r²SCAN with HSE06 band edges gives Va<sub>Rb</sub> in RbBaScSi<sub>3</sub>O<sub>9</sub> in P2<sub>1</sub>/c (at the defect's most favorable μ limit) (remark: further charges may be stable) a formation energy (charge 0, Fermi level at VBM) of 1.73 eV and a formation energy (charge -1, Fermi level at VBM) of 3.28 eV.
HSE gives a statistically disordered mixed crystal of Ag<sub>0.5</sub>Cu<sub>0.5</sub>AlO<sub>2</sub> in R-3m a calculated E<sub>g</sub>^SOC of 3.01 eV, a calculated minimum direct band gap over the sampled k-points of 4.02 eV and a calculated bowing parameter b of the energy gap of 0.65 eV.
HSE predicts that a statistically disordered mixed crystal of In<sub>0.246</sub>Al<sub>0.754</sub>P in F-43m has a calculated E<sub>g</sub>^SOC of 2.26 eV, a calculated minimum direct band gap over the sampled k-points of 3.33 eV and a calculated bowing parameter b of the energy gap of 0.13 eV.
r²SCAN+rVV10 with HSE06 band edges predicts that I<sub>Se</sub> in Ga<sub>2</sub>SbSe<sub>4</sub> in P4/nnc (at the defect's most favorable μ limit) has a formation energy (charge +1, Fermi level at VBM) of 0.23 eV, a formation energy (charge -1, Fermi level at VBM) of 4.04 eV, a formation energy (charge -2, Fermi level at VBM) of 5.56 eV and a formation energy (charge -3, Fermi level at VBM) of 7.11 eV.